crystal; space group; case; theory; remark; result
Mg2CuAl; P63/mmc; -; HSEsol; -; density of electronic states g(E) within roughly 0.2 eV on either side of the Fermi level 0.230 states/eV per atom
Al2Ga4PAs5; R3, rhombohedral; -; HISS+SOC; -; "theoretical largest energy gap near the Fermi level 1.931 eV; theoretical energy gap between occupied and unoccupied states 1.931 eV"
GaCr8Ta3; P3m1, trigonal; point defect Mo_Cr (site 2 of 4), sublattice concentration 1/24; DFT (r2SCAN); -; "unit cell dimension a 4.843 angstrom; c-axis lattice parameter 7.986 angstrom; mean distance between the dopant and its 6 nearest neighbours 2.497 angstrom; volume change per atom 1.084 %"
Fr4OCl2(100) surface; I4/mmm, tetragonal; 8.7 Å thick film; DFT (PBEsol); -; ionization potential 2.0 eV
AuNi3La2As4; P-4m2, tetragonal; neutral point defect Ni_La, 30-atom supercell, referenced to the pure elements; DFT (r2SCAN); -; formation energy E_f 5.0 eV
InCa3N3(0001) surface; P63/m, hexagonal; 12.5 Å thick film; DFT (LDA); doubtful: it includes the strain energy of another functional's geometry; specific surface energy 0.8 J m-2
Fe2HfSr3O9; P-3m1, trigonal; point defect Mn_Fe, sublattice concentration 1/6; PBEsol+U; doubtful: the cells may differ in a second way, such as a distortion that only some of them made, so their differences needn't come from the stated change; maximum local spin moment 3.785 μB
SnHfS3Te; Cm, monoclinic; neutral point defect V_Hf (4-fold site), calculated in a cell of 24 atoms; DFT (r2SCAN); doubtful: the average over energy may be far from the value at the Fermi level itself, and can even change the other way; density of electronic states g(E) within roughly 0.4 eV on either side of the Fermi level 0.054 states/eV per atom
VRb2Cl3F(100) surface; Immm, orthorhombic; 8.4 Å thick film; hybrid DFT (HSE06); not the ground state; theoretical band gap 2.8 eV
Hf2Ge; I4/mcm, tetragonal; point defect Fe_Ge, sublattice concentration 1/8; DFT (r2SCAN); -; density of electronic states g(E) within roughly 0.4 eV on either side of the Fermi level 0.711 states/eV per atom
ordered Sn0.5Ge0.5Se; -; neutral point defect V_Ge (site 1 of 2) in a sheet, calculated in a cell of 32 atoms; DFT (PBEsol); -; "theoretical largest energy gap near the Fermi level 0.742 eV; theoretical energy gap between occupied and unoccupied states 0.000 eV"
Ag3NO3Se; R3c, rhombohedral; point defect Sn_Se, sublattice concentration 1/4; DD-r2SCANH; -; "theoretical largest energy gap near the Fermi level 1.110 eV; total spin moment per cell 2 μB; maximum local spin moment 0.540 μB"